Simulation summary

## polar dissociation of an isolated AsO(OH)<sub>2</sub> molecule to AsO(OH)⁺ and OH⁻ by electron impact
PBE0-D3(BJ)//ωB97X-D3(BJ) results
remark: not checked against measurements
thermochemical threshold E<sub>th</sub>(0 K): 10.46 eV

## the gas-phase dissociative electron attachment e⁻ + Mo(NH2)2 → Mo(NH2) + NH2⁻
PBE0-D3(BJ)//ωB97X-D3(BJ) results
remark: not checked against measurements; a structure keeps a stray imaginary mode
thermochemical threshold E<sub>th</sub>(0 K): 2.99 eV

## the gas-phase dissociative ionization e⁻ + Fe(CO)(NO) → Fe(CO) + NO⁺ + 2 e⁻
PBE0-D3(BJ)//ωB97X-D3(BJ) results
remark: not checked against measurements; the double hybrid and the other functionals disagree; a ground state's spin is unsure
thermochemical threshold E<sub>th</sub>(0 K): 11.89 eV

## dissociative ionization of gaseous MnOCl<sub>2</sub> by electron impact to give rearranged MnOCl⁺, neutral Cl and 2 outgoing electrons
r²SCAN-D4//ωB97X-D3(BJ) results
remark: not checked against measurements; a ground state's spin is unsure
thermochemical threshold E<sub>th</sub>(0 K): 13.71 eV